Calculated properties

Si(001) surface with 3 Si removed and 1 P and 1 H introduced (configuration 032217) / PBEsol / energy relative to the initial configuration: -2.00 eV